Calculations on L21 SnMnPd2 with r2SCAN+D3 yield a net spin moment of 1.09 μB/atom. In the lab, it shows a saturation moment per atom of 1.06 μB (L21, spontaneous magnetisation at 4.2 or 5 K).